Calculated properties

According to r2SCAN with HSE06 band edges, Si_{Al} in ordered Ga0.875Al0.125As (F-43m) (chemically ordered alloy, elemental reservoirs (Δμ_i = 0 for all species)) (remark: not checked against measurements) has a ΔH_f (E_F = E_VBM + E_g/2) of 1.33 eV and a defect charge state q (E_F at midgap) of 1 e.

At the HSE06 level, a silicon vacancy near the interface of SiO2 with the (001) surface of relaxed Si0.75Ge0.25 (in the Si0.75Ge0.25, 3.8 Å away from interface 1, site bonded to 1 germanium and 3 silicon atoms) (remark: one site in one model; one charge is only metastable; includes a wider rearrangement of the stack; the defect moves or rebonds away from this site; not converged with the cell's size; this method missed its lab check; includes rebonding) shows a vertical CTL from q = -1 to q = 0 with respect to the Si0.75Ge0.25 VBM of 0.75 eV, an E(q = 0, geometry of q = -1) − E(q = 0, relaxed geometry) of 0.50 eV and a configuration coordinate displacement ΔQ for the 0/-1 transition of 18.6 amu^½ Å.

At the HSE06 at r2SCAN's lattice level, C_{O} in ferroelectric orthorhombic hafnium oxide (charge +3, at a 4-fold site of O, C1 symmetry, local vibrational mode: the 2nd highest of 2, an asymmetric O-C-O stretch) (remark: its lab check passed, but had no case like this) shows a harm. freq. of 1039 cm-1.

According to optB86b-vdW on r2SCAN geometries, vacancy-mediated Be diffusion in titanium disilicide (Cmcm) (Si-site substitution plus Si vacancy, a < c < b cell convention) (remark: the same calculation in r2SCAN missed its lab check) has a Q at fixed vacancy concentration of 1.15 eV.

According to HSE06-D3(BJ)//r2SCAN+rVV10 with a CCSD(T) cluster correction, the etch step (*O)3Si(OH) + H2O(g) → (*O)2Si(OH)2 + *OH (H2O breaking the Si-O back bond) on α-quartz SiO2(10-10) with 7.6 vicinal silanols per nm² (1.31 nm² cell) (remark: not checked against measurements) has a ΔE_ads prior to reaction (< 0 when bound) of -0.62 eV and a reaction energy from separated reactants to product of 0.20 eV.

At the DD-RSH-CAM level, Cr_{Dy} in dysprosium oxide (Ia-3) (lattice site of multiplicity 8 and Wyckoff letter a, bonded to 6 O, bond lengths averaging 2.28 Å) (remark: less sure for a partly filled d or f shell; a charge may not be stable; the carriers may be the host's own; the host's gap may be too wide; this method missed its lab check) shows an E(3+/2+) - E_VBM of 0.22 eV and an E_CBM - E(3+/2+) of 6.51 eV.

At the r²SCAN level, a H_{i}-H_{i} pair in zincblende gallium antimonide (charge 0, C1 but nearly Cs symmetry, local vibrational mode: the 3rd highest of 4, mainly a rattling of the whole H2 molecule) shows a change in harmonic vibrational wavenumber upon substituting deuterium for both hydrogen atoms in the defect of -173.0 cm-1 and a harmonic frequency ratio r = ω(H,H)/ω(D,D) for the doubly deuterated defect of 1.407.

At the HSE06 level, W_Si close to the Si4O5N2–Si(001) interface (at a depth of 1.4 Å in amorphous Si4O5N2 from interface 2, with 1 N and 3 O nearest neighbors) (remark: one site in one model; its rebonding leaves an atom further out short of a bond; this method missed its lab check) shows an a_iso (183W, atom with the most spin, q = -2) of 7.6 MHz.

At the HSE06 on r2SCAN geometries level, an O atom (bonded to 3 Ga; 3.56 Å from the defect) at an O vacancy holding two H (charge 0; as two H on metals; the missing O was bonded to 1 In and 2 Ga; nearest metals Ga at 2.0 Å, In at 2.0 Å, Ga at 2.4 Å, Ga at 3.0 Å and Ga at 3.2 Å) in amorphous In-Ga-O with In:Ga = 1:5 (remark: such values missed their lab check; a learned potential made the glass) shows an electric quadrupole coupling constant C_Q of the O-17 nucleus of 5.03 MHz.

At the HSE06 ΔSCF on r2SCAN+rVV10 geometries level, a surface Al atom (bonded to 6 O; 1.6 Å below the adsorbate-free surface's top heavy atom) beside reacted H2S (split into SH (on Al) and H (on O)) on hydroxylated α-Al2O3(1-102), with 4.1 terminal OH and 4.1 bridging OH per nm² (coverage 0.82 per nm²) (remark: its lab check passed, but had no case like this; other products may be lower) shows an Al 2p3/2 binding energy shift relative to the substrate peak of 0.29 eV.

At the PBEsol level, La/P co-substituted Pca2₁ Hf0.5Zr0.5O2 (La on 3.12% of cation sites, P on 3.12% of cation sites) (stress-free, single Hf15Zr15LaPO64 special quasirandom structure, lowest-barrier path found without constraints for polarization reversal in 32 formula units) (remark: not checked against measurements; its saddle is one of uniform reversal) shows a switching barrier E_b of 24.1 meV per formula unit.

According to HSE06, Sr on Hf's site in HfZrO4 (Pc) (polar orthorhombic phase, Hf and Zr in alternate (001) planes, charge -1, spin 1/2, about C1 symmetry, nucleus: Sr with 8 O at 2.32 to 3.06 Å, part of the defect, 2.34 Å from the atom with the most spin) (remark: this charge is never the stable one) has a f-orbital spin population in the atom's PAW sphere of 0.003 electrons.

At the harmonic transition-state theory on RPBE//rev-vdW-DF2 level, CH3OH(ads) → CH3O(ads) + H(ads) on Ir(111) at a CO precoverage of 3.9 nm⁻² (slab area 1.03 × 10⁻¹⁴ cm² per cell) (remark: any barrier to entering the layer is left out) shows a log10 γ (reaction probability per gas-phase collision with the surface, no blocking by the layer, 300 °C) of -13.0.

According to PW6B95-D3(BJ)//ωB97X-D3(BJ), RhCl3 + CH3CH2I → Rh(C2H5)Cl3I (gas phase, oxidative addition) (remark: the same calculation in ωB97M-V missed its lab check on transition metals' reaction enthalpies; a ground state's spin is unsure; a species has a lower, rearranged form) has a ΔH_rxn at 298 K of -52.5 kJ/mol.

At the harmonic transition-state theory on r2SCAN+rVV10//rev-vdW-DF2 level, the reaction W(CH3)* → W* + CH3* on Si-terminated tetragonal WSi2(112) precovered with 14.5 Si per nm² (slab area 1.24 × 10⁻¹⁴ cm² per cell) (remark: the same calculation in rev-vdW-DF2 missed its lab check on clean surfaces' barriers; an adsorbed state may be short-lived; the surface itself rearranges; the search may have missed a lower arrangement of the layer) shows a log10 of the reverse rate constant in s⁻¹ at 300 °C, per site at unit coverages of -3.8.

According to r2SCAN+rVV10, W/Ta(110) (single adatom, 3% biaxial tensile strain) (remark: the program warned about an electronic state) has an adatom–Ta bond length (shortest) at the most stable site of 2.50 Å, a height above the topmost atom of the clean surface at the most stable adsorption site of 1.52 Å, a Bader charge in the ground-state adsorption site of -0.75 e and an adatom spin moment magnitude (Hirshfeld) at the preferred adsorption site of 0.01 μB.

At the r2SCAN+rVV10 level, a Cl atom (bonded to Al of the surface) of the adsorbed product of the step TaCl5 → TaCl4* + Cl* on clean Al(111) surface (coverage = 0.91/nm2) (remark: the product may have lower forms) shows an adsorbate–substrate bond distance d(Cl–Al) of 2.18 Å and a vertical distance above the highest heavy atom of the adsorbate-free surface of 2.5 Å.

At the RPBE-D3//r2SCAN+rVV10 level, NO on Si0.5Ge0.5(100) with mixed Si–Ge dimers, OH on the Si end and H on the Ge end, on alternate sides of the row (coverage 0.82 per nm², reacted: its N on 1 Ge and 1 Si, inserted into a surface bond, and in the surface 1 Ge-Si bond opened) (remark: not checked against measurements; one random arrangement of the alloy; other products may be lower) shows a reaction energy for chemisorption from the gas, with reaction at the surface (negative = exothermic) of -1.17 eV.

According to B3LYP-D4/C-PCM, the third transition state for Si–N bond breaking in silicon nitride wet etching by aqueous H2PO4⁻ (cluster model Si(NH2)(OH)2-N(SiH3)2) (3 further explicit waters, etchant at 1 mol/L, associative path; at this point: Si-N breaks) has a Si–N(leaving group) distance of 2.437 Å and an absolute value of the imaginary frequency of 169 cm-1.

At the LDA + Kubo-Greenwood on PBEsol geometries level, antisite disorder in Zr3Al (Pm-3m) (long-range order parameter 0.74, where 1 is ordered and 0 random, atoms at rest, averaged over directions) (remark: not checked against measurements) shows a residual (zero-temperature) resistivity of 113 μΩ·cm.

At the r²SCAN level, Nb segregant at the Ta-terminated Cu(111)/WC-type TaN(0001) coincidence interface (area per solute 0.66 nm², supercell with 4:3 surface cells, rotation angle 30°, in-plane strains in TaN of -0.6% and -0.6%) (remark: not checked against measurements; an idealized interface, with no sites tried inside the TaN; the host has moments that may be an artifact; the conductor would break within itself first) shows a free-surface segregation energy of a substitutional solute in bulk copper, segregated to the TaN fracture surface (negative if bound) of -0.57 eV.

According to HSE06 on r2SCAN geometries, an In atom (bonded to 5 O; 3.71 Å from the defect) at an O vacancy holding one H (charge +1; as H on metal; the missing O was bonded to 3 Ga; nearest metals Ga at 1.7 Å, Ga at 2.0 Å, Ga at 2.3 Å, Ga at 3.3 Å and In at 3.5 Å) in amorphous In-Ga-O with In:Ga = 1:1 (remark: such values missed their lab check, which had only other elements; a learned potential made the glass) has a quadrupole coupling constant C_Q of ¹¹⁵In of -237 MHz.

At the r2SCAN+rVV10 level, the etch step (*N)SiF3 + H2O(g) → *NH + SiF3(OH)(g) (H2O breaking the last Si-N back bond; once the site has reacted with 2 HF) on amorphous Si3N4 substrate covered with NH2 at 4.3 per nm² and NH at 4.3 per nm² (initial coordination shell of the reacting Si: 3 F at 1.57, 1.58 and 1.59 Å plus 1 N at 1.68 Å, scissile bond 1.68 Å, supercell area 1.16 nm²) (remark: one patch of a glass that a learned potential made; one site of one small amorphous model; the reference surface relaxed to a lower form; the surface is metastable, as it has a lower form) shows a ΔZPE_ads (before reaction) of 0.09 eV.

At the r2SCAN on r2SCAN+rVV10 geometries level, one He atom in non-crystalline MgAl2O4 (at one cell's bottleneck, in a ring of 3 Al, 1 Mg and 4 O atoms, centred 1.79 Å from the nearest atom of the undisturbed glass, closest contact He to Al 1.87 Å) (remark: not checked against measurements; a learned potential made the glass) shows a permeation activation energy E_P (maximum along the most favorable pathway through the glass, measured from the free gas) of 1.77 eV and a diffusion activation energy E_D (maximum along the most favourable pathway through the glass, measured from the most stable site) of 1.68 eV.